Simulation summary

TiN (space group Fm-3m), free-standing 0.94 nm diameter [111] nanowire, 54 atoms per repeat, as Ti27N27 by r²SCAN => bond deficit of the ideal cut normalised to the bulk bond count (r$_{cut}$ = 2.54 Å) 22 %, fraction of undercoordinated atoms in the ideal bulk-cut structure 56 %
rhodium silicide (RhSi) (space group Pnma), free-standing [001] NW (diameter 0.47 nm), 8-atom Rh$_4$Si$_4$ repeat unit by r²SCAN => bond deficit of the ideal cut normalised to the bulk bond count (r$_{cut}$ = 2.89 Å) 50 %, fraction of undercoordinated atoms in the ideal bulk-cut structure 100 %
niobium phosphide (NbP) (space group I4$_1$md), free-standing [110] NW (diameter 1.25 nm), 36-atom Nb$_{18}$P$_{18}$ repeat unit by r²SCAN => bond deficit of the ideal cut normalised to the bulk bond count (r$_{cut}$ = 3.06 Å) 18 %, fraction of undercoordinated atoms in the ideal bulk-cut structure 56 %
silver (Ag) (space group Fm$\bar{3}$m), free-standing [111] NW (diameter 0.77 nm), 19 atoms per period by r²SCAN => bond deficit of the ideal cut normalised to the bulk bond count (r$_{cut}$ = 3.48 Å) 37 %, fraction of undercoordinated atoms in the ideal bulk-cut structure 95 %
niobium (Nb) (space group Im$\bar{3}$m), free-standing [111] NW (diameter 1.73 nm), 37 atoms per period by r²SCAN => bond deficit of the ideal cut normalised to the bulk bond count (r$_{cut}$ = 3.45 Å) 16 %, fraction of undercoordinated atoms in the ideal bulk-cut structure 49 %
titanium disilicide (TiSi$_2$) (space group Fddd), free-standing [001] NW (diameter 0.56 nm), a < b < c setting, 15 atoms per wire unit cell, composition Ti$_5$Si$_{10}$ by r²SCAN => bond deficit of the ideal cut normalised to the bulk bond count (r$_{cut}$ = 3.06 Å) 48 %, fraction of undercoordinated atoms in the ideal bulk-cut structure 100 %
rhodium metal (Rh) (space group Fm$\bar{3}$m), free-standing [100] NW (diameter 0.83 nm), 15 atoms per period by r²SCAN => bond deficit of the ideal cut normalised to the bulk bond count (r$_{cut}$ = 3.23 Å) 32 %, fraction of undercoordinated atoms in the ideal bulk-cut structure 80 %
ruthenium monosilicide (RuSi) (space group Pm$\bar{3}$m), free-standing [100] NW (diameter 0.93 nm), 16-atom Ru$_8$Si$_8$ repeat unit by r²SCAN => bond deficit of the ideal cut normalised to the bulk bond count (r$_{cut}$ = 3.03 Å) 27 %, fraction of undercoordinated atoms in the ideal bulk-cut structure 75 %